Calculated properties

## hydroxylated m-HfO2(-111) with terminal and bridging OH coverages of 2.3 and 2.3 nm⁻², surface Hf atom (bonded to 6 O, and to O of the adsorbate; 1.8 Å below the adsorbate-free surface's top heavy atom) beside intact adsorbed EtCOOH, adsorption density 0.76 nm⁻²
r²SCAN ΔSCF on r²SCAN+rVV10 geometries results
remark: its lab check passed, but had no case like this; at best metastable, as a reacted form is lower; less sure for a transition metal in a compound
Hf 4f7/2 binding energy shift relative to the substrate peak: 0.20 eV
Hf 4f7/2 core-level shift excluding final-state screening, relative to the same line of the substrate: 0.13 eV
relaxation contribution to the Hf 4f7/2 chemical shift with respect to the substrate peak: 0.07 eV